Computed values

RbBiSTe (R3m); r2SCAN; lowest optical phonon at the zone centre (negative if imaginary): 47.26 cm⁻¹
ScTi2RuN (I4/mcm); MS0; energy of formation: -1.00 eV/atom
SrPbP (P4/nmm), P = 1.5 GPa; HSE06; density of states within about 0.2 eV of the Fermi level: 0.223 states/eV per atom
MnGa (P213), at 5 GPa; PBEsol+DMFT; largest lasting moment of a d shell in the paramagnet: 2.669 μB; largest instantaneous moment of a d shell: 3.072 μB
Fe2Co3Ge (P-3m1); HSE06 (remark: without LO-TO splitting); top optical phonon: 267 cm-1
Ba2CuAuO4 (P4/mmm), -1% biaxial strain in the (100) plane; PBEsol+DMFT; largest lasting moment of a d shell in the paramagnet: 0.017 μB; largest instantaneous moment of a d shell: 0.482 μB; mass enhancement of the quasiparticles: 1.002
LuScSe2BrCl (Pmm2); r2SCAN; mean electron mass: 1.48 m_e
Mo3Si4C7 (R3m); r2SCAN; density of states within about 0.4 eV of the Fermi level: 0.348 states/eV per atom
Cs2TlCl3 (Immm), (001) plane strained biaxially by +1.5%; HSE06; volume: 41.1 Å³/atom
InYTe2 (R3m); MACE-MPA-0 (machine-learned potential); elastic constant C44: 16.07 GPa; Poisson's ratio (Hill average): 0.232; longitudinal speed of sound in a polycrystal: 3.007 km/s; transverse speed of sound in a polycrystal: 1.776 km/s; elastic Debye temperature: 179.2 K
Cu2SOH2 (Pmn21); MACE-MPA-0+D3(BJ) (machine-learned potential) (remark: doubtful: it relaxed to a cell whose proportions differ from the given one's by over 8%; without LO-TO splitting); top optical phonon: 3463 cm-1
HfPt2Ga (P63/mmc), -0.75% biaxial strain in the (11-20) plane; r2SCAN; density of states within about 0.2 eV of the Fermi level: 0.387 states/eV per atom; energy relative to the unstrained cell: 1.885 meV/atom; mean in-plane stress, positive in tension: -2.411 GPa